Computed values

With r²SCAN, we obtain for NbPdO4 (No. 13) a heat of formation of -1.8 eV/atom.

Calculations on MoHf3N6 (No. 1) with r²SCAN yield a theoretical smallest direct gap of 1.53 eV.

Calculations on B2SeS2 (No. 122) (without spin polarization) with r2SCAN+rVV10 yield a density of 2.78 g/cm3 and a cohesive energy Ec of 4.67 eV/atom.

With r²SCAN, we obtain for FeTbO3 (No. 62) (remark: 4f moments left out) a maximum local magnetic moment of 3.80 μ_B, a saturation magnetisation μ_0M_s of 0.00 T and an energy of the lowest non-ferromagnetic order relative to the ferromagnetic state of -283 meV per magnetic atom. When it is measured, the ordered moment is 8.6 μB (for Tb, 1.5 K) and the saturation magnetisation is 0.0137 T (orthorhombically distorted perovskite).